compound  space group  case  theory  shortest Ga–N bond length at peak stress among bonds present in the unstrained crystal [Å]  d_max(Ga–N) at peak stress over pairs that are neighbors at zero strain [Å]  shortest Sc–N bond length at peak stress among bonds present in the unstrained crystal [Å]  d_max(Sc–N) at peak stress over pairs that are neighbors at zero strain [Å]
GaN  P6₃mc, #186  ordered alloy formed by replacing 1 out of every 8 Ga atoms with Sc, wurtzite-type, uncharged Ga₇ScN₈ cell in space group P3m1, [0001] tensile loading with all other stresses relaxed to zero  r²SCAN  1.95  2.32  2.07  2.25